Calculated properties

DFT (PBE) predicts that a freestanding sheet of ordered GaTe0.5Se0.5 (remark: doubtful) has an E_vac − E_VBM of 5.21 eV. AM05 gives Co2O4Si (I4_1/amd) a D(E) averaged from about 0.4 eV below to about 0.4 eV above EF of 0.584 states/eV per atom, a spin polarization P close to the Fermi level of -98.83 % and a largest on-site spin moment of 2.576 μ_B. Experimentally, Co2O4Si (olivine, Pnma) has an ordered moment of 3.3 μB (for Co, neutron diffraction). rev-vdW-DF2 gives a freestanding sheet of ordered GeTe0.5Se0.5 (Pmc2_1) (3-layer stack) an average distance from each atom to its closest neighbor of 2.634 Å, a thickness t measured between outermost atomic centres of 14.36 Å and an average spacing between neighboring layers of 5.801 Å. DFT (PBE) predicts that ordered Sn0.5Ge0.5 (010) (Imm2) (H-terminated 6.6 Å slab) has an electron affinity of 3.83 eV. PBE+D3(BJ) predicts that the point defect I_Se in MoS2Se2Ta (P-6m2) (1 of 8 replaced) has a D(E) averaged from about 0.4 eV below to about 0.4 eV above EF of 0.303 states/eV per atom. rev-vdW-DF2 predicts that a freestanding sheet of O3PbSe (P2_1/m) (2-layer stack) has an energy of cleavage of 0.83 J/m^2. PBE+D3(BJ) gives rutile GeO2 (001) (10.2 Å thin film) an E_vac − E_VBM of 6.94 eV. DFT (PBE) predicts that a freestanding sheet of InSb3Se3Te3 has a lattice constant a of 4.195 Å, a unit cell dimension b of 7.248 Å, an average distance from each atom to its closest neighbor of 2.863 Å, a thickness t measured between outermost atomic centres of 7.176 Å and an avg. distance from Se to its 3 NNs of 2.862 Å.